Calculated properties

unsupported w-GaN(10-10) film (P6_3mc, 6 cation layers), 2×1 cell, with 2 HF taken up on each face per 33 Å² cell
functional: PBEsol on r2SCAN+rVV10 geometries
remark: not checked against measurements; sensitive to the arrangement of H
absolute vacuum-level difference between the two surfaces: 0.00 eV